Computed values

| Crystal | Space group | Case | Functional | Remark | Result |
|---|---|---|---|---|---|
| ZrTaPd10 | C2/m | - | DFT-LDA | - | calculated band gap 0.00 eV |
| Mg3BeAs2O | P4/mmm, no. 123 | - | TPSS | - | density of states within about 0.2 eV of the Fermi level 0.083 states/eV per atom |
| WGe5C6 | C222, no. 21 | under 3 GPa pressure | PET-OMAD-S (machine-learned potential) | - | volume 12.1 Å³ per atom |
| Pb4SSeTe2 | Pmm2, no. 25 | - | HSE06 hybrid DFT | - | calculated band gap 0.80 eV |
| RuAl5 | P4/mmm, no. 123 | - | r²SCAN+rVV10 | - | volume 15.2 Å³ per atom |
| Na2N3Br | P4/mbm | - | PET-OMat-S (machine-learned potential) | without LO-TO splitting | highest zone-center phonon frequency 2192 cm⁻¹ |
| LuTaS4 | C2/c | +1.5% uniaxial strain along [001], other dimensions held | HSE06 hybrid DFT | - | calculated smallest direct gap 1.462 eV; energy relative to the unstrained cell 2.446 meV/atom; uniaxial stress, positive in tension 2.453 GPa |
| Pb3CdSe2Te2 | R3m | - | DFT (PBEsol) | - | lowest optical phonon at the zone centre (negative if imaginary) 39.91 cm⁻¹; mean lattice thermal conductivity at 300 K 0.828 W/(m K); lattice thermal conductivity across the c axis at 300 K 0.789 W/(m K); lattice thermal conductivity along the c axis at 300 K 0.905 W/(m K); mean lattice thermal conductivity at 300 K with a single isotope of each element 0.828 W/(m K) |
| bulk Janus 3R-MoSSe | - | - | DD-RSH-CAM | - | calculated smallest direct gap 2.007 eV |
| Sr2FeO2F2 | I4/mmm, no. 139 | - | r2SCAN meta-GGA | - | density 4.856 g/cm³; mean distance to the nearest neighbour 2.273 Å; lattice constant a 3.999 Å; lattice constant c 12.87 Å; mean distance from the Fe site to its 4 nearest neighbours 2.000 Å |
| HfS | P63mc | - | r2SCAN meta-GGA | - | volume 20.8 Å³ per atom |
| WMoSe4 | P-6m2, no. 187 | - | r²SCAN+rVV10 | - | lattice constant a 3.305 Å; lattice constant c 13.12 Å; density 7.973 g/cm³; mean distance to the nearest neighbour 2.529 Å; mean distance from Se to its 3 nearest neighbours 2.529 Å |